At the HSE06 on r2SCAN geometries level, an O atom (bonded to 2 In and 1 Ga at 1.82 to 2.18 Å) in amorphous InGaZnO4 generated with a cooling rate of 3 K/ps (quenched sample no. 7, free of defects) (remark: such values missed their lab check; a learned potential made the glass) shows a quadrupole coupling C_Q of ¹⁷O of 4.62 MHz. At the LAK on r2SCAN geometries level, an O atom (bonded to 4 In; 3.12 Å from the defect) at an O vacancy holding one H (charge -1; as H on metal; the missing O was bonded to 4 In; nearest metals Ga at 1.7 Å, In at 1.7 Å, In at 1.8 Å, In at 3.2 Å and Zn at 3.6 Å) in a-In–Ga–Zn–O with cation ratio In:Ga:Zn = 4:1:1 (remark: such values missed their lab check; a learned potential made the glass; it may ionize in a larger cell; metals trap two of the electrons, and in HSE06 such forms are almost never as stable as charge +1) shows a quadrupole coupling C_Q of ¹⁷O of 1.63 MHz. At the LAK on r2SCAN geometries level, an O atom (bonded to 3 In and 1 Ga; 3.92 Å from the defect) at interstitial H (charge -1; as H on metal; nearest metals Zn at 1.6 Å, Ga at 1.8 Å, In at 3.0 Å, In at 3.2 Å and Zn at 3.3 Å) in a-In–Ga–Zn–O with cation ratio In:Ga:Zn = 2:1:1 (remark: such values missed their lab check; a learned potential made the glass; usually not the lowest form at this charge) shows a quadrupole coupling C_Q of ¹⁷O of -1.15 MHz. At the HSE06 on r2SCAN geometries level, an O atom (bonded to 2 In and 2 Ga; to 1 In and 2 Ga without the defect; 2.62 Å from the defect) at interstitial H (charge -1; as a hydroxyl; nearest metals In at 2.4 Å, Ga at 2.5 Å, In at 2.5 Å, In at 2.7 Å and Ga at 3.0 Å) in amorphous InGaO_x (In/Ga = 1/1) (remark: such values missed their lab check; a learned potential made the glass; metals trap two of the electrons, and in HSE06 such forms are almost never as stable as charge +1; includes a lasting rearrangement of the glass) shows a quadrupole coupling C_Q of ¹⁷O of 4.07 MHz. At the HSE06 on r2SCAN geometries level, an O atom (bonded to 3 In and 1 Zn at 2.15 to 2.22 Å) in amorphous In-Zn oxide (In:Zn = 1:1) (defect-free, quenched sample 4) (remark: such values missed their lab check; a learned potential made the glass) shows a quadrupole coupling C_Q of ¹⁷O of 1.69 MHz. At the HSE06 on r2SCAN geometries level, an O atom (bonded to 1 In, 1 Ga and 1 Zn at 1.86 to 2.10 Å) in a-In–Ga–Zn–O with cation ratio In:Ga:Zn = 2:1:2 (quenched sample no. 2, free of defects) (remark: such values missed their lab check; a learned potential made the glass) shows a quadrupole coupling C_Q of ¹⁷O of 4.51 MHz. At the LAK on r2SCAN geometries level, an O atom (bonded to 1 In, 1 Ga and 2 Zn; 2.99 Å from the defect) at an O vacancy (charge 0; the missing O was bonded to 1 In, 2 Ga and 1 Zn; nearest metals Ga at 1.7 Å, Ga at 1.7 Å, Zn at 1.8 Å, In at 2.7 Å and Ga at 3.2 Å) in a-In–Ga–Zn–O with cation ratio In:Ga:Zn = 1:3:6 (remark: such values missed their lab check; a learned potential made the glass) shows a quadrupole coupling C_Q of ¹⁷O of 1.34 MHz. At the LAK on r2SCAN geometries level, an O atom (neighbours In at 2.05 Å (which has 5 O), In at 2.10 Å (6 O), In at 2.19 Å (6 O); H at 2.28 Å; 2.28 Å from the defect) at interstitial H (charge -1; as H on metal; nearest metals In at 1.9 Å, In at 2.0 Å, In at 2.2 Å, In at 3.2 Å and Zn at 3.3 Å) in amorphous In-Zn oxide (In:Zn = 5:1) (remark: such values missed their lab check; a learned potential made the glass; usually not the lowest form at this charge; the sign means little, as η is near 1) shows a quadrupole coupling C_Q of ¹⁷O of -2.33 MHz and a field-gradient asymmetry η of 1.